Simulation summary

Calculations on an O atom (of a hydroxyl; neighbours Ga at 1.86 Å (which has 4 O), In at 2.13 Å (5 O); H at 0.973 Å; 0.97 Å from the defect) at interstitial H (charge +1; as a hydroxyl; nearest metals Ga at 2.3 Å, Zn at 2.7 Å, In at 2.7 Å, Ga at 2.9 Å and In at 2.9 Å) in a-In–Ga–Zn–O with cation ratio In:Ga:Zn = 1:3:2 (spectrum broadened by 1 eV, photon energies calibrated using the experimental ZnO peak) with LAK with a full core hole on r2SCAN geometries (remark: not checked against measurements; a learned potential made the glass) yield a peak cross-section of the O K-edge absorption (the only peak) of 1.95 Mb. Calculations on an O atom (of a hydroxyl; neighbours Ga at 1.88 Å (which has 4 O), Zn at 2.06 Å (5 O); H at 0.992 Å; 0.99 Å from the defect) at interstitial H (charge +1; as a hydroxyl; nearest metals Zn at 2.3 Å, Ga at 2.4 Å, Zn at 2.8 Å, In at 3.0 Å and Ga at 3.1 Å) in InGaZnO4 (amorphous) (spectrum broadened by 1 eV, photon energies calibrated using the experimental ZnO peak) with LAK with a full core hole on r2SCAN geometries (remark: not checked against measurements; a learned potential made the glass; the structure isn't a minimum in HSE06; includes a lasting rearrangement of the glass) yield a peak cross-section of the O K-edge absorption (1st of 3 peaks) of 0.97 Mb, a peak cross-section of the O K-edge absorption (2nd of 3 peaks) of 1.35 Mb and a peak cross-section of the O K-edge absorption (3rd of 3 peaks) of 1.16 Mb. With r2SCAN with half a core hole, we obtain for an O atom (of a hydroxyl; neighbours Zn at 1.96 Å (which has 4 O), Zn at 2.03 Å (5 O), Zn at 2.07 Å (5 O); H at 1.017 Å; 1.02 Å from the defect) at interstitial H (charge +1; as a hydroxyl; nearest metals Zn at 2.2 Å, Zn at 2.4 Å, Zn at 2.5 Å, In at 2.6 Å and In at 2.7 Å) in amorphous In-Zn mixed oxide with a molar In-to-Zn ratio of 1:1 (spectrum broadened by 1 eV, photon energies calibrated using the experimental ZnO peak) (remark: not checked against measurements; a learned potential made the glass; includes a lasting rearrangement of the glass) a peak cross-section of the O K-edge absorption (1st of 3 peaks) of 0.66 Mb, a peak cross-section of the O K-edge absorption (2nd of 3 peaks) of 1.28 Mb and a peak cross-section of the O K-edge absorption (3rd of 3 peaks) of 1.31 Mb. With r2SCAN with a full core hole, we obtain for an O atom (neighbours Ga at 1.84 Å (which has 4 O), Zn at 1.94 Å (4 O), In at 2.13 Å (6 O)) in amorphous In-Ga-Zn oxide (In:Ga:Zn = 3:1:2) (defect-free, quenched sample 2, 1 eV broadening, energy scale calibrated to ZnO's measured peak) (remark: not checked against measurements; a learned potential made the glass) a peak cross-section of the O K-edge absorption (1st of 3 peaks) of 1.14 Mb, a peak cross-section of the O K-edge absorption (2nd of 3 peaks) of 0.95 Mb and a peak cross-section of the O K-edge absorption (3rd of 3 peaks) of 0.60 Mb.